Computed values

Calculations on the gas-phase dissociation Ru(C6H6) → Ru + C6H6 with r²SCAN-D4//ωB97X-D3(BJ) (remark: not checked against measurements; an atom's spin-orbit lowering may be too small) yield a dissociation energy at 0 K of 1.90 eV. Calculations on the gas-phase dissociation WO(NMe2)2 → W(NMe2)2 + O with B2GP-PLYP-D3(BJ)//ωB97X-D3(BJ) (remark: not checked against measurements; a ground state's spin is unsure) yield a dissociation energy at 0 K of 8.17 eV. With CCSD(T)//ωB97X-D3(BJ), we obtain for cleavage of the SiBr$_2$I–Cl bond in gas-phase SiClBr$_2$I (remark: not checked against measurements) a dissociation energy at 0 K of 4.42 eV. Calculations on the gas-phase dissociation GaMe2(Me-amd) → GaMe(Me-amd) + CH3 (Me-amd: N,N'-dimethylacetamidinato) with B2GP-PLYP-D3(BJ)//ωB97X-D3(BJ) (remark: not checked against measurements) yield a dissociation energy at 0 K of 3.28 eV. Calculations on the gas-phase dissociation NbF4(NHMe) → NbF4 + NHMe with ωB97M-V//ωB97X-D3(BJ) (remark: not checked against measurements) yield a dissociation energy at 0 K of 3.24 eV. Calculations on cleavage of the PF–F bond in gas-phase PF$_2$ with PBE0-D3(BJ)//ωB97X-D3(BJ) (remark: not checked against measurements) yield a dissociation energy at 0 K of 5.03 eV. With r²SCAN-D4//ωB97X-D3(BJ), we obtain for the gas-phase dissociation BH3(PMe3) → BH3 + PMe3 (remark: not checked against measurements) a dissociation energy at 0 K of 1.85 eV. Calculations on cleavage of the GeH(NH$_2$)$_2$–H bond in gas-phase GeH$_2$(NH$_2$)$_2$ with B2GP-PLYP-D3(BJ)//ωB97X-D3(BJ) (remark: not checked against measurements) yield a dissociation energy at 0 K of 3.38 eV. Calculations on the gas-phase dissociation MoCpCl(CO) → MoCl(CO) + Cp with r²SCAN-D4//ωB97X-D3(BJ) (remark: not checked against measurements) yield a dissociation energy at 0 K of 3.68 eV. With PBE0-D3(BJ)//ωB97X-D3(BJ), we obtain for the gas-phase dissociation SrMe2 → SrMe + CH3 (remark: not checked against measurements) a dissociation energy at 0 K of 1.88 eV. Calculations on cleavage of the C(OH)$_2$–O bond in gas-phase CO(OH)$_2$ (parent molecule: carbonic acid) with CCSD(T)//ωB97X-D3(BJ) (remark: not checked against measurements) yield a dissociation energy at 0 K of 6.65 eV. Calculations on the gas-phase dissociation GeMe3Et → GeMe2Et + CH3 with ωB97M-V//ωB97X-D3(BJ) (remark: not checked against measurements) yield a dissociation energy at 0 K of 3.44 eV. Calculations on the gas-phase dissociation Ga(OSiH3) → Ga + SiH3O with ωB97M-V//ωB97X-D3(BJ) (remark: not checked against measurements) yield a dissociation energy at 0 K of 4.98 eV. With r²SCAN-D4//ωB97X-D3(BJ), we obtain for cleavage of the PBr$_2$–H bond in gas-phase PHBr$_2$ (remark: not checked against measurements) a dissociation energy at 0 K of 2.88 eV. With B2GP-PLYP-D3(BJ)//ωB97X-D3(BJ), we obtain for cleavage of the TiCl$_2$–I bond in gas-phase TiCl$_2$I (remark: not checked against measurements) a dissociation energy at 0 K of 3.08 eV. With CCSD(T)//ωB97X-D3(BJ), we obtain for the gas-phase dissociation HNiPr2 → (CH3)2CHNHC(CH3)2 + H (parent molecule: diisopropylamine) (remark: not checked against measurements) a dissociation energy at 0 K of 3.83 eV. With ωB97M-V//ωB97X-D3(BJ), we obtain for the reaction Co(CO)(NO)(PF3)(g) → Co(NO)(PF3)(g) + CO(g) (remark: not checked against measurements; spin-contaminated) a dissociation energy at 0 K of 1.33 eV. Calculations on the gas-phase dissociation SnMe3(NH2) → SnMe2(NH2) + CH3 with B2GP-PLYP-D3(BJ)//ωB97X-D3(BJ) (remark: not checked against measurements) yield a dissociation energy at 0 K of 2.79 eV. With r²SCAN-D4//ωB97X-D3(BJ), we obtain for the gas-phase dissociation Fe(CO)4(PH3) → Fe(CO)3(PH3) + CO (remark: not checked against measurements; the double hybrid and the other functionals disagree; a ground state's spin is unsure) a dissociation energy at 0 K of 1.88 eV. Calculations on the reaction Co(CO)(NO)(OH2)(g) → Co(NO)(OH2)(g) + CO(g) with CCSD(T)//ωB97X-D3(BJ) (remark: not checked against measurements; some of this molecule's thresholds have a large triples correction) yield a dissociation energy at 0 K of 1.60 eV. With B2GP-PLYP-D3(BJ)//ωB97X-D3(BJ), we obtain for the gas-phase dissociation BMe(NH2) → BMe + NH2 (remark: not checked against measurements) a dissociation energy at 0 K of 4.64 eV. With PBE0-D3(BJ)//ωB97X-D3(BJ), we obtain for the gas-phase dissociation GaCl2(StBu) → GaCl(StBu) + Cl (remark: not checked against measurements) a dissociation energy at 0 K of 4.15 eV. With r²SCAN-D4//ωB97X-D3(BJ), we obtain for the gas-phase dissociation MoFCl2 → MoFCl + Cl (remark: not checked against measurements) a dissociation energy at 0 K of 4.13 eV. With r²SCAN-D4//ωB97X-D3(BJ), we obtain for the gas-phase dissociation ZnMe2(NMe3) → ZnMe2 + NMe3 (remark: not checked against measurements) a dissociation energy at 0 K of 0.41 eV.